Crystal	Symmetry	Theory	Result
Cs3CeAc3Se8	R-3m	r2SCAN+rVV10	average Bader volume of Cs 39.9 Å³; average Bader volume of Ce 20.0 Å³; average Bader volume of Ac 26.5 Å³; average Bader volume of Se 42.3 Å³
Y3FeIn3Ge2	P-62m	DFT-r2SCAN	largest sphere-integrated spin magnetisation 2.42 μ_B
PuTh2P3	Immm	DFT-r2SCAN	average Bader volume of Th 22.5 Å³; average Bader volume of Pu 21.4 Å³; average Bader volume of P 27.5 Å³
InAgTlCl6	C2	r2SCAN+rVV10	convex hull distance ΔE_hull 59 meV/atom; cohesive energy (E_coh) 2.88 eV per atom; mass density 4.15 g cm⁻³; formation enthalpy with spin-orbit coupling -1.075 eV per atom